Simulation summary

compound; system; method; remark; ¹⁷O QCC (C_Q) [MHz]
reduced-density amorphous InGaZnO4 (ρ = 4.75 g cm⁻³); O atom (bonded to 1 In, 1 Ga and 2 Zn at 1.91 to 2.14 Å), melt-quench model no. 2, without defects; LAK on r2SCAN geometries; "such values missed their lab check; a learned potential made the glass; the sign means little, as η is near 1"; -1.30